| Compound | Space group | System | experiment | Theory | Remark | Result |
|---|---|---|---|---|---|---|
| MoTeSe | Pnma | - | - | r2SCAN+D4 | - | heat of formation -0.52 eV atom⁻¹ |
| Ba₂AuScO₄ | P4/mmm | - | - | DD-r2SCANH with spin-orbit coupling | - | DD-r2SCANH minimum direct gap minus fundamental gap 0.13 eV |
| HfZr3N4 | R-3m | (01-18) surface | - | the study of adsorption in HSE06+D4 (starting from r2SCAN's structures) | - | HSE06-D4 Ead of H -0.55 eV; HSE06-D4 Ead of Cl -2.69 eV; difference in adsorption energies ΔE_ads(H) − ΔE_ads(Cl) from D4-corrected HSE06 2.14 eV |
| rutile (TiO₂) | - | potassium at an interstitial site | - | r2SCAN, against HSE06's band edges | - | donor level below the CBM 0.21 eV; ionisation energy of the defect's deepest level with respect to the closer band edge 0.21 eV |
| Sc₂Pt₉Sb(113) | P4/mmm | - | - | r2SCAN+rVV10 | - | E_vac − EF 5.02 eV |
| Ag₂Zn₂TeO₆ | C2/m | - | - | G0W0 with spin-orbit coupling | - | computed band gap Eg 2.52 eV |
| Sr3Cu2Sc2O5S2 | I4/mmm | - | - | r2SCAN+rVV10 | - | bulk modulus B 104 GPa |
| L12 Ag₃In(111) | - | - | - | RPA, on RPBE's structures | relaxed again to a volume 8% larger than its try's | CO adsorption energy (RPA) 0.01 eV |
| Ti2TlC | P63/mmc | - | density 8.59 g/cm³ (X-ray diffraction) | r²SCAN | - | ρ 8.49 g/cm^3; ΔE vs. competing phases -42 meV atom⁻¹; cohesive energy 5.45 eV atom⁻¹; D(EF) 0.28 per eV per atom |
| NaV₄O₈ | Cm | - | - | r²SCAN | - | computed band gap Eg 0.07 eV |
| ZnMnSi₂O₆ | P2₁/c | - | - | r2SCANh | - | mean atomic volume 10.9 A^3/atom |
| Hf3Ir | I-42m | interstitial Si | - | r²SCAN | with the framework broken | Eb of one added Si atom -0.48 eV |